compound & symmetry & case & theory & remark & result \\
\hline
Al2 As1 Sb1 (11$\bar{2}$0) & R3m, rhombohedral & 10.6 Å thick layer & DFT-HSE06 & - & computed band gap 1.1 eV \\
Pd1 S1 Se1 (010) & Pca2$_1$, orthorhombic & 17.1 Å thick layer & SCAN & doubtful: it includes the strain energy of another functional's geometry & surface energy 0.9 J/m² \\
SrCdSnH2 & P3m1 & - & DFT-PBEsol & - & energy of formation -0.3 eV per atom \\
GaAl4As5 & Imm2 & (100) surface, 6.0 Å film & DFT (LDA) & - & ionization potential 5.5 eV \\